Calculated properties

[r2SCAN+rVV10] (101) surface of α-cristobalite SiO₂ with 4.9 Q³ silanols per nm², reaction O-H* + LaCp3 → O-La(C5H5)2* + CpH (first ligand exchange), computational cell spanning 1.63 nm^2: highest occupied level of the slab relative to the vacuum level before the reaction = -8.31 eV, energy of the slab's lowest unoccupied state relative to the vacuum level before reaction = -1.60 eV, Δμz per cell at the TS relative to the surface before reaction (z along the outward normal) = 0.57 e Å
[r2SCAN+rVV10] (100)-oriented Si₀.₅Ge₀.₅ with a 2×1 surface whose dimer atoms each carry one H, etch step (*Ge)(*Si)(*SiH)Ge(OH) + H2O(g) + H2O(g) → (*Si)(*SiH)Ge(OH)2 + *GeH + H2O(g) (H2O breaking the Ge-Ge back bond, with a second H2O as the proton's relay), initial d(Ge–O) = 1.81 Å, d(Ge–Si) = 2.40 and 2.47 Å, d(Ge–Ge) = 2.45 Å at the reacting Ge, cleaved bond 2.45 Å, cell area 1.22 nm² (remark: its k-points omit Γ, so the gap may be too wide; one random arrangement of the alloy): highest occupied level of the slab relative to the vacuum level before reaction = -5.06 eV, slab LUMO energy vs. vacuum before the reaction step = -3.41 eV, position of the slab's highest occupied electronic level after the step and loss of any gaseous product (vacuum level set to zero) = -5.18 eV
[r2SCAN+rVV10] (0001)-oriented beta-Si₃N₄ with surface concentrations of 6.0 NH₂/nm2 and 6.0 NH/nm2, reaction N-Zr(NH2)2(NMe2)* + NH3 → N-Zr(NH2)3* + HNMe2 (co-reactant's ligand exchange; following N-H* + Zr(NMe2)4 → N-Zr(NMe2)3* + HNMe2 and then N-Zr(NMe2)3* + NH3 → N-Zr(NH2)(NMe2)2* + HNMe2 and then N-Zr(NH2)(NMe2)2* + NH3 → N-Zr(NH2)2(NMe2)* + HNMe2; the grafted Zr is bonded to one N, one NH and one NH2 of the surface), computational cell spanning 1.50 nm^2: highest occupied level of the slab relative to the vacuum level before the reaction = -4.61 eV, energy of the slab's lowest unoccupied state relative to the vacuum level before reaction = -0.97 eV, Δμz per cell at the TS relative to the surface before reaction (z along the outward normal) = -0.02 e Å
[r2SCAN+rVV10] otherwise uncovered AlN(10-10), reaction Al(CH3)2* + H* → AlCH3* + CH4(g) (elimination from an adsorbed fragment; the group's CH3 leaves with the other site's H) at two bonded surface atoms (Al-H and N-Al(CH3)2), computational cell spanning 1.23 nm^2 (remark: its k-points omit Γ, so the gap may be too wide; the surface rearranged as it relaxed): highest occupied level of the slab relative to the vacuum level before the reaction = -6.14 eV, energy of the slab's lowest unoccupied state relative to the vacuum level before reaction = -2.72 eV, ε_HOMO of the product slab relative to the vacuum level after removal of any volatile product = -4.57 eV, lowest unoccupied energy level of the product slab with respect to vacuum, without any gaseous by-product = -2.62 eV
[r2SCAN+rVV10] Cl-terminated Si(100)-(2×1) (one Cl per dimer atom), etch step (*Si)2(*SiCl)SiCl + ClF(g) → (*Si)2SiClF + *SiCl2 (ClF breaking the Si-Si dimer bond), lateral cell size: 1.18 nm² (remark: its k-points omit Γ, so the gap may be too wide): highest occupied level of the slab relative to the vacuum level before reaction = -6.21 eV, slab LUMO energy vs. vacuum before the reaction step = -4.71 eV
[r2SCAN+rVV10] monoclinic ZrO₂(-111) bearing 4.5 bridging OH per nm² (hydroxylated), reaction O-H* + Zr(OMe)4 → O-Zr(OMe)3* + MeOH (first ligand exchange), computational cell spanning 1.33 nm^2: highest occupied level of the slab relative to the vacuum level before the reaction = -6.53 eV, energy of the slab's lowest unoccupied state relative to the vacuum level before reaction = -2.10 eV, Δμz per cell at the TS relative to the surface before reaction (z along the outward normal) = 0.43 e Å
[r2SCAN+rVV10] bare Ge(111), with adatoms and rest atoms (2×2), etch step ClF3(g) → ClF (near the surface, with no covalent bond to it) + 2 F (each on 1 Ge) (ClF3 breaking its Cl-F bond), lateral cell size: 1.66 nm² (remark: its k-points omit Γ, so the gap may be too wide): highest occupied level of the slab relative to the vacuum level before reaction = -4.79 eV, slab LUMO energy vs. vacuum before the reaction step = -4.20 eV